First-principles data

F-terminated Si0.5Ge0.5(100)-(2×1) surface with one F per dimer atom, etch step (*Ge)(*Si)SiF2 + F(g) → (*Si)SiF3 + *Ge• (F• breaking the Si-Ge back bond, from the Si side; once the site has reacted with 1 F2), starting site geometry: one Si bound to F (1.59 Å), F (1.59 Å), Si (2.34 Å) and Ge (2.38 Å), cell area: 1.22 nm² / HSE06-D3(BJ)//r²SCAN+rVV10 (remark: not checked against measurements; its electronic state is in doubt; one random arrangement of the alloy) / reaction energy ΔEr from the isolated reactants to the product -3.84 eV